DFT results

clean c-TaN(100) with a distorted structure, Co atom (bonded to 4 C, and to N and 2 Ta of the surface) of intact adsorbed CoCp2, coverage 0.65 per nm² | r2SCAN+rVV10 (remark: the thin slab distorts; the surface is metastable, as it has a lower form; partly dissociated, with a bond stretched by over 18%) | d$_{min}$(Co–C): 2.08 Å | d$_{max}$(Co–C): 2.33 Å | r(Co_ads–N_surf): 1.98 Å | smallest r(Co–Ta) to a substrate atom: 2.46 Å | distance from Co to the farthest surface Ta atom bonded to it: 2.51 Å | height h above the top non-H atom of the adsorbate-free slab: 1.2 Å
pristine tungsten (110) substrate, Co atom (in C5H5Co; bonded to 5 C, and to 4 W of the surface) of the adsorbed product of the step Co(C5H5)(CO)* → Co(C5H5)* + CO* (earlier: CoCp(CO)2 dissociates at its bond to CO), coverage 0.88 per nm² | r2SCAN+rVV10 (remark: the product may have lower forms) | d$_{min}$(Co–C): 2.07 Å | d$_{max}$(Co–C): 2.10 Å | smallest r(Co–W) to a substrate atom: 2.36 Å | distance from Co to the farthest surface W atom bonded to it: 2.80 Å | height h above the top non-H atom of the adsorbate-free slab: 1.7 Å